Calculated properties

Within HSE, NdAgPb (P6₃mc, No. 186) is found to have an undoped electrical conductivity over relaxation time at 300 K of 59 ×10¹⁸ per Ω m s, an undoped electrical conductivity over relaxation time at 600 K of 59 ×10¹⁸ per Ω m s and an undoped electrical conductivity over relaxation time at 900 K of 60 ×10¹⁸ per Ω m s.
Within r2SCAN+rVV10, Ag₂Ga₂TeSe₃ (C2, No. 5) (temperature: 300 K) is found to have a 50% quantile of the κ_L-weighted phonon frequency distribution for a 100 nm grain size of 39 cm⁻¹ and a 90% quantile of the κ_L-weighted phonon frequency distribution for a 100 nm grain size of 100 cm⁻¹.
The O 1s core level of Ni2SiO4 (Fd-3m) was studied in r2SCAN+U, where its E_B referred to the valence-band maximum (VBM) equals 529.35 eV.
Within r2SCAN + SOC, hole carriers in Ba₂SrGa₂As₄ (C2/m, No. 12) (remark: The undoped crystal's own electrons and holes change the coefficient by 10 μV/K or more up to 10¹⁹ per cm³ at 300 K, up to 10²⁰ at 600 K and up to 10²⁰ at 900 K, and the second set's often at heavier doping and lower temperature too. Those values, of which some even have their sign reversed, hang on the gap, and on giving electrons and holes the same relaxation time. r2SCAN usually makes a gap too narrow. HSE06 gives these bands a gap of 0.44 eV) is found to have a Seebeck coefficient S at T = 300 K and doping concentration 1e+18 cm⁻³ of 68 uV/K, a Seebeck coefficient S at T = 300 K and doping concentration 1e+19 cm⁻³ of 297 uV/K, a Seebeck coefficient S at T = 300 K and doping concentration 1e+20 cm⁻³ of 139 uV/K and a Seebeck coefficient S at T = 300 K and doping concentration 1e+21 cm⁻³ of 41 uV/K.
Within HSE, BaCu₂Si₂O₇ (Pnma, No. 62) is found to have a high-frequency dielectric constant ε_∞ of 3.15, an index of refraction (n) of 1.78, a Δn of 0.074, a normal-incidence reflectance below the band gap of 0.078 and an optical polarizability of 15.6 Å³ per formula unit.
La2MgGeO6 (R-3) was studied in r²SCAN, where its strongest IR peak position equals 366 cm⁻¹, its intensity of the strongest IR band equals 3406 km/mol, its summed IR intensity ΣI_IR equals 8363 km/mol and its wavenumber of the highest-lying longitudinal polar phonon equals 692 cm⁻¹.
Within r2SCAN+U and HSE06, BaMn(AsO₄)₂ (C2/m, No. 12) is found to have a strongest IR peak position of 713 cm⁻¹, an intensity of the strongest IR band of 2575 km/mol, a summed IR intensity ΣI_IR of 9855 km/mol and a wavenumber of the highest-lying longitudinal polar phonon of 935 cm⁻¹.
Ba2TmRuO6 (Fm-3m) (at 300 K) was studied in r²SCAN, where its cubic anharmonicity of the forces at classical thermal amplitudes as a percentage of the harmonic term equals 16, its 100 × τ_4ph⁻¹/τ_total⁻¹ for heat-carrying modes equals 13 and its off-diagonal contribution to lattice thermal conductivity in percent equals 3.